[r2SCAN+D3(BJ)] WSeTe (space group P-3m1, no. 164), C2/m ordering, 10% unlike pairs: volume = 22.9 Å³/atom
[DFT-PBEsol] HgZn2S2Se (space group R3m, no. 160): volume = 22.2 Å³/atom
[DFT (LDA)] oxygen difluoride (space group Pnma, no. 62), pressurized to 8 GPa: theoretical band gap = 1.77 eV
[DFT (r2SCAN)] CoNi2Ag3Al6 (space group Pm, no. 6): volume = 13.8 Å³/atom
[rSCAN] chalcopyrite silver gallium telluride: theoretical band gap = 0.70 eV; vs expt.: band gap = 1.32 eV (chalcopyrite, 300 K)
[DFT (LDA)] VW3Se6Te2 (space group P-6m2) (remark: doubtful: the average over energy may be far from the value at the Fermi level itself, and can even change the other way): density of states within about 0.4 eV of the Fermi level = 0.243 states/eV per atom
[SCAN] NbWPd8 (space group P4/m, no. 83): reflectance at 589 nm = 61.51 %, refractive index at 589 nm = 4.800, extinction coefficient at 589 nm = 4.030, refractive index at 193 nm = 0.899, extinction coefficient at 193 nm = 2.136
[AK13] Ba2Sr2SiGe (space group P-4m2, no. 115): mean electronic relative permittivity = 8.431, long-wavelength refractive index (mean over directions) = 2.904
[hybrid DFT (HSE06)] corundum-type indium sulphide, sheared by +1.8% between the [11-20] and [1-100] axes: theoretical smallest direct gap = 1.687 eV, hole mass (harmonic mean over directions) = 0.646 m_e, energy relative to the unstrained cell = 0.632 meV/atom, shear stress = 0.508 GPa; vs expt.: unstrained In2S3 (β, I41/amd): smallest direct gap = 2.0 eV (300 K, optical)
[DFT-PBEsol] Ni2CuIn (space group P4/mmm, no. 123): energy of formation = -0.09 eV/atom
[r2SCAN+D3(BJ)] TeBr3 (space group Cm): energy of formation = -0.57 eV/atom
[MN15-L] V4TiC5 (space group R-3m, no. 166), pressurized to 6 GPa: theoretical band gap = 0.00 eV
[DFT (r2SCAN)] Ti2GeAs3 (space group P-4m2, no. 115): density of states within about 0.2 eV of the Fermi level = 0.332 states/eV per atom
[hybrid DFT (HSE06)] BaMgYTaO6 (space group F-43m): mean electron mass = 0.69 m_e
[hybrid DFT (HSE06)] wurtzite gallium(III) arsenide, sheared by +3.6% between the [0001] and [1-100] axes: mean distance to the nearest neighbour = 2.447 Å, shortest distance from As to its first shell of neighbours = 2.445 Å, longest distance from As to its first shell of neighbours = 2.467 Å
[DFT (r2SCAN)] RhPS (space group Pmn21, no. 31): density = 5.913 g/cm³, mean distance to the nearest neighbour = 2.214 Å, lattice constant a = 3.557 Å, lattice constant b = 4.630 Å, lattice constant c = 5.660 Å, mean distance from the P site to its 4 nearest neighbours = 2.286 Å; vs expt.: RhPS (pyrite type): density = 6.14 g/cm³ (298 K, X-ray density)
[hybrid DFT (HSE06)] Ba2MgWO6 (space group P4/mmm), P4/mmm order with 67% unlike pairs: theoretical band gap = 2.54 eV
[DFT (r2SCAN)] Sc3Mn2IrSnGe2 (space group Amm2, no. 38), +1.5% [010] uniaxial strain: net moment = 0.77 μB/atom
[PET-MAD-S 1.6 (machine-learned potential)] YScSe (space group P4/nmm, no. 129): volume = 21.9 Å³/atom
[DFT (r2SCAN)] NbPtSSe3 (space group P3m1, no. 156) (remark: doubtful: it includes the strain energy of another functional's geometry): energy of formation = -0.73 eV/atom
[DFT-PBEsol] ZnNi5 (space group P-62m, no. 189): net moment = 0.31 μB/atom
[MACE-MPA-0 (machine-learned potential)] LaHfPO6 (space group P312, no. 149) (remark: without LO-TO splitting): top optical phonon = 690 cm-1
[PET-OMAD-S (machine-learned potential)] TiPdPt6 (space group C2/m, no. 12): lowest optical phonon at the zone centre (negative if imaginary) = 79.48 cm⁻¹
[HSE06+D3(BJ)] GaAs3Sb4Se4Te8 (space group Pm, no. 6), same cell size and shape as In3GaSb4Se4Te8: theoretical band gap = 0.25 eV